Computed values

1. Zn5S2Se2Te (Imm2): r²SCAN theoretical band gap 1.65 eV
2. CoNi3Si4 (cobalt nickel silicide) (R3, no. 146), Pt_Co center, site fraction 1/4: r²SCAN density of states within about 0.4 eV of the Fermi energy 0.314 states/eV per atom
3. La2Pd4AsP3 (Amm2, no. 38): r²SCAN theoretical band gap 0.00 eV
4. Ti-Ga compound TiGa3 (Pm-3m, no. 221), neutral V_Ti center, Ga-rich case, periodic cell with 32 atoms: GGA-PBEsol (remark: doubtful) formation energy -0.70 eV
5. Ga (Cmce), (010) surface, 11.5 Å film: LDA E_surf 1.16 J/m² [expt.: Ga (Cmce): mean surface energy = 0.77 J/m² (293 K)]
6. SnGeSi2O8 (Imm2, no. 44): rigid-ion Morse (force field) V/N 9.5 Å³ per atom
7. YScN2 (yttrium scandium nitride) (P4/mmm, no. 123), (110) face, thickness t = 21.3 Å: BLYP IP 3.02 eV
8. Hf3ZrN4 (hafnium zirconium nitride) (Pm-3m, no. 221): r²SCAN ρ 12.19 g/cm3, mean nearest-neighbour distance 2.265 angstrom, length of lattice vector a 4.530 angstrom, mean interatomic distance between zirconium and its 6 nearest neighbouring atoms 2.265 angstrom, mean interatomic distance between hafnium and its 6 nearest neighbouring atoms 2.265 angstrom
9. PbSb2O6 (P-31m), (11-20) surface, 5.4 Å film: GGA-PBE E_surf 0.74 J/m²
10. Pb2TeS (R-3m), (11-20) surface, 6.5 Å film: optB88-vdW workfunction 4.40 eV
11. Hf5ZrAl2N2 (hafnium zirconium aluminum nitride) (Cm, no. 8), neutral Zr_Hf center (site 3 of 5), 30 atoms/cell: GGA-PBEsol average outward displacement of the defect's nearest neighbors 0.022 angstrom, maximum change in position of a host atom 0.022 angstrom
12. Ga3PAsSb (Imm2, no. 44), (100) face, thickness t = 8.1 Å: HSEsol IP 5.09 eV
13. rocksalt RbCl (Fm-3m, no. 225), (001) face, thickness t = 9.8 Å: PBE+D3(BJ) (remark: doubtful: it includes the strain energy of another functional's geometry) E_surf 0.19 J/m²
14. In4Sn3Pb (I-42m), As substituting for Pb, 1 in 4: r2SCAN+rVV10 density of states within about 0.4 eV of the Fermi energy 0.492 states/eV per atom
15. Al3InSb4 (aluminum indium antimonide) (P-43m, no. 215): r²SCAN ρ 4.595 g/cm3, mean nearest-neighbour distance 2.702 angstrom, length of lattice vector a 6.272 angstrom, mean interatomic distance between indium and its 4 nearest neighbouring atoms 2.805 angstrom, mean interatomic distance between aluminum and its 4 nearest neighbouring atoms 2.688 angstrom
16. MgZnGe2O6 (Cm, no. 8): GGA-PBE (remark: doubtful: it includes the strain energy of another functional's geometry) formation energy -1.66 eV/atom
17. Na3As-type Na3Sb: r²SCAN theoretical band gap 0.98 eV [expt.: band gap = 1.1 eV (hexagonal, Na3As type, n-type)]
18. hexagonal InN, (11-20) face, thickness t = 9.0 Å: GGA-PBE IP 5.34 eV
19. SnSiO4 (P21/c), (010) surface, 4.6 Å film: PBEsol+D3 (remark: doubtful: it includes the strain energy of another functional's geometry) E_surf 1.47 J/m²
20. LiCuPb (P63/mmc), (11-20) surface, 9.3 Å film: GGA-PBE mean nearest-neighbour distance 2.749 angstrom, distance between the top and bottom atomic planes of the slab 7.527 angstrom, minimum atomic pair distance r_min 2.648 angstrom
21. Sb6SSe4Te4 (Cm, no. 8), two-dimensional crystal, N = 2 layers: r2SCAN+D3(BJ) (remark: doubtful) IP 5.35 eV
22. HfZr2CN2 (Imm2), (010) surface, 6.9 Å film: GGA-PBEsol E_surf 1.71 J/m²
23. BiVC2 (bismuth vanadium carbide) (P63mc, no. 186), two-dimensional crystal, layer number N = 1: LDA (remark: doubtful) electron affinity (EA) 5.59 eV
24. Hf2SSe2Te (P3m1, no. 156): rev-vdW-DF2 formation energy -1.34 eV/atom